Computed values

## MgCu$_{2}$SiSeTe$_{3}$ (Cm, #8), +2.25% biaxial strain parallel to (001), zero out-of-plane strain
PET-MAD-S 1.6 (machine-learned potential) results
remark: without LO-TO splitting
top zone-centre optical mode: 349 cm^-1

## YFe$_{2}$SiP (I4mm, #107)
PBEsol results
remark: without LO-TO splitting
top zone-centre optical mode: 434 cm^-1

## Y$_{2}$In$_{2}$GaN$_{5}$ (R-3m, #166), -2.25% biaxial strain parallel to (10-10), zero out-of-plane strain
r2SCAN results
remark: without LO-TO splitting
top zone-centre optical mode: 632 cm^-1

## K$_{2}$MgSnSe$_{4}$ (I-4, #82)
PBEsol results
remark: without LO-TO splitting
top zone-centre optical mode: 304 cm^-1

## Pt$_{3}$Mg (Pm-3m, #221)
HSE06 results
remark: without LO-TO splitting
top zone-centre optical mode: 277 cm^-1

## Ti$_{2}$Rh (I4/mmm, #139), -3.6% equibiaxial strain in (001)
PBEsol results
remark: without LO-TO splitting
top zone-centre optical mode: 349 cm^-1

## VGaRu2 (P4/mmm)
SevenNet-l3i5 (machine-learned potential) results
remark: without LO-TO splitting
top zone-centre optical mode: 226 cm^-1

## YAu$_{2}$Al$_{2}$ (I4/mmm, #139)
HSE06 results
remark: without LO-TO splitting
top zone-centre optical mode: 309 cm^-1